{"compound": "gaseous MnCp(CO)2(NH3)", "system": "name: amminedicarbonyl(cyclopentadienyl)manganese", "method": "B2GP-PLYP-D3(BJ)//ωB97X-D3(BJ)", "remark": "not checked against measurements; spin-contaminated; an electronic state is unsure", "anion vertical detachment energy (anion consists of loosely bound fragments) [eV]": 1.81}